Task: estimate the rev-vdW-DF2 result for the reaction CH3C(O)2CHC(CH3)O* + O* → CH3C(O)2CHC(CH2)O* + OH* on Ir(100) (remark: this method missed its lab check).
Answer: activation barrier from the separately adsorbed reactants 0.89 eV